- bare, unpassivated (110) RuAl, surface Ru atom (bonded to 6 Al and 4 Ru, and to Cl of the adsorbate; 0.2 Å above the adsorbate-free surface's top heavy atom; one of 4 alike) beside intact adsorbed NbCl5, surface concentration Γ = 1.00 nm⁻²: r2SCAN ΔSCF on r2SCAN+rVV10 geometries (remark: its lab check passed, but had no case like this; its calibration, in a metal, may not carry over; at best metastable, as a reacted form is lower) Ru 3d5/2 binding energy (referenced to the Fermi level, calibrated to one measured line) 278.95 eV